DFT results

[DFT (r2SCAN)] LaCu₂GaSi in P4/nmm: absorptive part of the interband relative permittivity at 0.5 eV = 53, absorptive part of the interband relative permittivity at 0.75 eV = 30, absorptive part of the interband relative permittivity at 1 eV = 21, absorptive part of the interband relative permittivity at 1.25 eV = 16, absorptive part of the interband relative permittivity at 1.5 eV = 14, absorptive part of the interband relative permittivity at 2 eV = 14
[DFT (r2SCAN)] Mg₄Ag₃Au in R3̄m: absorptive part of the interband relative permittivity at 3 eV = 3.4, absorptive part of the interband relative permittivity at 5 eV = 3.0
[DFT (r2SCAN)] HfTi₃Sb₂ in I4mm: absorptive part of the interband relative permittivity at 0.5 eV = 39, absorptive part of the interband relative permittivity at 0.75 eV = 40, absorptive part of the interband relative permittivity at 1 eV = 37, absorptive part of the interband relative permittivity at 1.25 eV = 30, absorptive part of the interband relative permittivity at 1.5 eV = 25, absorptive part of the interband relative permittivity at 2 eV = 14
[DFT (r2SCAN)] Pt4Cu3Sb in I4/mmm: absorptive part of the interband relative permittivity at 3 eV = 13, absorptive part of the interband relative permittivity at 5 eV = 6.5